Simulation summary

CCHCHCC adsorbed on Al/Ru-terminated RuAl(110) / optB88-vdW//rev-vdW-DF2 (remark: the same calculation in rev-vdW-DF2 missed its lab check) / E_form using CH4 gas and H2 gas as references 5.68 eV
SiHCl2 adsorbed on Si-terminated TaSi2(10-12) precovered with 7.9 CH3 per nm², 1.53 nm² cell / RPBE//rev-vdW-DF2 (remark: the same calculation in rev-vdW-DF2 missed its lab check on clean surfaces; the surface itself rearranges; the layer rearranges into a higher form than its reference, and a lower one may exist; an adsorbed state may be short-lived; the layer has a lower arrangement that the search missed) / formation energy referenced to gas-phase HCl, SiH4 and H2 -0.03 eV / shift in adsorption energy vs. the clean surface (positive if weaker) 1.48 eV